Computed values

Q: What does G0W0@ωB97X-D3(BJ)//ωB97X-D3(BJ) give for gaseous GaMe2(CH2SiMe3) (name: dimethyl(trimethylsilylmethyl)gallium)?
A: The binding energy of occupied level 1, counted from the highest, with levels of like energy grouped is 9.3 eV.

Q: What does G0W0@ωB97X-D3(BJ)//ωB97X-D3(BJ) give for gaseous ZnMe2(NMe3) (name: dimethyl(trimethylamine)zinc)?
A: The binding energy of occupied level 1, counted from the highest, with levels of like energy grouped is 8.7 eV.

Task: estimate the G0W0@ωB97X-D3(BJ)//ωB97X-D3(BJ) result for gaseous Me2SO2 (name: dimethyl sulfone).
Answer: binding energy of occupied level 1, counted from the highest, with levels of like energy grouped 11.1 eV, binding energy of occupied level 2, counted from the highest, with levels of like energy grouped 11.4 eV, binding energy of occupied level 3, counted from the highest, with levels of like energy grouped 12.0 eV, binding energy of occupied level 4, counted from the highest, with levels of like energy grouped 12.4 eV, binding energy of occupied level 5, counted from the highest, with levels of like energy grouped 14.8 eV and binding energy of occupied level 6, counted from the highest, with levels of like energy grouped 14.9 eV

Q: What does G0W0@ωB97X-D3(BJ)//ωB97X-D3(BJ) give for gaseous HiPr-amd (name: N,N'-diisopropylacetamidine)?
A: The binding energy of occupied level 1, counted from the highest, with levels of like energy grouped is 8.2 eV, the binding energy of occupied level 2, counted from the highest, with levels of like energy grouped is 8.9 eV, the binding energy of occupied level 3, counted from the highest, with levels of like energy grouped is 11.0 eV, the binding energy of occupied level 4, counted from the highest, with levels of like energy grouped is 11.8 eV, the binding energy of occupied level 5, counted from the highest, with levels of like energy grouped is 12.2 eV and the binding energy of occupied level 6, counted from the highest, with levels of like energy grouped is 12.6 eV.

Task: estimate the G0W0@ωB97X-D3(BJ)//ωB97X-D3(BJ) result for gaseous GaH2I (name: dihydridoiodogallium).
Answer: binding energy of occupied level 1, counted from the highest, with levels of like energy grouped 9.7 eV

Q: What does G0W0@ωB97X-D3(BJ)//ωB97X-D3(BJ) give for gaseous AsH(tBu) (name: (tert-butyl)hydridoarsenic) (remark: not checked against measurements)?
A: The binding energy of occupied level 1, counted from the highest, with levels of like energy grouped is 8.5 eV, the binding energy of occupied level 2, counted from the highest, with levels of like energy grouped is 9.4 eV, the binding energy of occupied level 3, counted from the highest, with levels of like energy grouped is 9.7 eV, the binding energy of occupied level 4, counted from the highest, with levels of like energy grouped is 11.2 eV, the binding energy of occupied level 5, counted from the highest, with levels of like energy grouped is 11.4 eV and the binding energy of occupied level 6, counted from the highest, with levels of like energy grouped is 12.1 eV.

Q: What does G0W0@ωB97X-D3(BJ)//ωB97X-D3(BJ) give for gaseous Ru(CO)(PF3) (name: carbonyl(trifluorophosphine)ruthenium) (remark: not checked against measurements; a ground state's spin is unsure)?
A: The binding energy of occupied level 1, counted from the highest, with levels of like energy grouped is 7.3 eV, the binding energy of occupied level 2, counted from the highest, with levels of like energy grouped is 8.7 eV, the binding energy of occupied level 3, counted from the highest, with levels of like energy grouped is 10.0 eV, the binding energy of occupied level 4, counted from the highest, with levels of like energy grouped is 13.1 eV, the binding energy of occupied level 5, counted from the highest, with levels of like energy grouped is 15.3 eV and the binding energy of occupied level 6, counted from the highest, with levels of like energy grouped is 15.4 eV.

Q: What does G0W0@ωB97X-D3(BJ)//ωB97X-D3(BJ) give for gaseous HfHF (name: fluorohydridohafnium) (remark: not checked against measurements; spin-contaminated)?
A: The binding energy of occupied level 1, counted from the highest, with levels of like energy grouped is 7.3 eV, the binding energy of occupied level 2, counted from the highest, with levels of like energy grouped is 11.3 eV, the binding energy of occupied level 3, counted from the highest, with levels of like energy grouped is 15.2 eV, the binding energy of occupied level 4, counted from the highest, with levels of like energy grouped is 15.7 eV and the binding energy of occupied level 5, counted from the highest, with levels of like energy grouped is 35.4 eV.

Q: What does G0W0@ωB97X-D3(BJ)//ωB97X-D3(BJ) give for gaseous Si(tBu)F2 (name: (tert-butyl)difluorosilicon) (remark: not checked against measurements)?
A: The binding energy of occupied level 1, counted from the highest, with levels of like energy grouped is 8.7 eV, the binding energy of occupied level 2, counted from the highest, with levels of like energy grouped is 11.1 eV, the binding energy of occupied level 3, counted from the highest, with levels of like energy grouped is 11.8 eV, the binding energy of occupied level 4, counted from the highest, with levels of like energy grouped is 12.4 eV, the binding energy of occupied level 5, counted from the highest, with levels of like energy grouped is 13.6 eV and the binding energy of occupied level 6, counted from the highest, with levels of like energy grouped is 14.1 eV.

Q: What does G0W0@ωB97X-D3(BJ)//ωB97X-D3(BJ) give for gaseous ZrMeF3 (name: trifluoro(methyl)zirconium) (remark: not checked against measurements)?
A: The binding energy of occupied level 1, counted from the highest, with levels of like energy grouped is 10.7 eV, the binding energy of occupied level 2, counted from the highest, with levels of like energy grouped is 14.4 eV, the binding energy of occupied level 3, counted from the highest, with levels of like energy grouped is 15.0 eV, the binding energy of occupied level 4, counted from the highest, with levels of like energy grouped is 15.6 eV, the binding energy of occupied level 5, counted from the highest, with levels of like energy grouped is 16.0 eV and the binding energy of occupied level 6, counted from the highest, with levels of like energy grouped is 22.2 eV.

Task: estimate the G0W0@ωB97X-D3(BJ)//ωB97X-D3(BJ) result for gaseous LuF (name: lutetium monofluoride) (remark: not checked against measurements).
Answer: binding energy of occupied level 1, counted from the highest, with levels of like energy grouped 7.1 eV, binding energy of occupied level 2, counted from the highest, with levels of like energy grouped 14.1 eV, binding energy of occupied level 3, counted from the highest, with levels of like energy grouped 14.5 eV, binding energy of occupied level 4, counted from the highest, with levels of like energy grouped 17.5 eV, binding energy of occupied level 5, counted from the highest, with levels of like energy grouped 33.9 eV and binding energy of occupied level 6, counted from the highest, with levels of like energy grouped 37.5 eV

Task: estimate the G0W0@ωB97X-D3(BJ)//ωB97X-D3(BJ) result for gaseous BeF (name: beryllium monofluoride) (remark: not checked against measurements).
Answer: binding energy of occupied level 1, counted from the highest, with levels of like energy grouped 9.1 eV, binding energy of occupied level 2, counted from the highest, with levels of like energy grouped 15.5 eV, binding energy of occupied level 3, counted from the highest, with levels of like energy grouped 17.1 eV and binding energy of occupied level 4, counted from the highest, with levels of like energy grouped 36.6 eV

Q: What does G0W0@ωB97X-D3(BJ)//ωB97X-D3(BJ) give for gaseous Hf(NEt2)2 (name: bis(diethylamido)hafnium) (remark: not checked against measurements)?
A: The binding energy of occupied level 1, counted from the highest, with levels of like energy grouped is 5.9 eV, the binding energy of occupied level 2, counted from the highest, with levels of like energy grouped is 8.2 eV, the binding energy of occupied level 3, counted from the highest, with levels of like energy grouped is 8.5 eV, the binding energy of occupied level 4, counted from the highest, with levels of like energy grouped is 10.6 eV, the binding energy of occupied level 5, counted from the highest, with levels of like energy grouped is 11.1 eV and the binding energy of occupied level 6, counted from the highest, with levels of like energy grouped is 12.2 eV.

Task: estimate the G0W0@ωB97X-D3(BJ)//ωB97X-D3(BJ) result for gaseous H2S2 (name: disulfane).
Answer: binding energy of occupied level 1, counted from the highest, with levels of like energy grouped 10.1 eV, binding energy of occupied level 2, counted from the highest, with levels of like energy grouped 12.7 eV, binding energy of occupied level 3, counted from the highest, with levels of like energy grouped 14.3 eV and binding energy of occupied level 4, counted from the highest, with levels of like energy grouped 15.6 eV

Q: What does G0W0@ωB97X-D3(BJ)//ωB97X-D3(BJ) give for gaseous LaH(NEtMe)2 (name: bis(ethylmethylamido)hydridolanthanum) (remark: not checked against measurements)?
A: The binding energy of occupied level 1, counted from the highest, with levels of like energy grouped is 7.6 eV, the binding energy of occupied level 2, counted from the highest, with levels of like energy grouped is 8.0 eV, the binding energy of occupied level 3, counted from the highest, with levels of like energy grouped is 8.2 eV, the binding energy of occupied level 4, counted from the highest, with levels of like energy grouped is 10.0 eV, the binding energy of occupied level 5, counted from the highest, with levels of like energy grouped is 12.2 eV and the binding energy of occupied level 6, counted from the highest, with levels of like energy grouped is 12.3 eV.

Q: What does G0W0@ωB97X-D3(BJ)//ωB97X-D3(BJ) give for gaseous FeCpH(CO) (name: carbonyl(cyclopentadienyl)hydridoiron) (remark: not checked against measurements)?
A: The binding energy of occupied level 1, counted from the highest, with levels of like energy grouped is 8.0 eV, the binding energy of occupied level 2, counted from the highest, with levels of like energy grouped is 8.0 eV, the binding energy of occupied level 3, counted from the highest, with levels of like energy grouped is 8.2 eV, the binding energy of occupied level 4, counted from the highest, with levels of like energy grouped is 9.3 eV, the binding energy of occupied level 5, counted from the highest, with levels of like energy grouped is 9.3 eV and the binding energy of occupied level 6, counted from the highest, with levels of like energy grouped is 9.5 eV.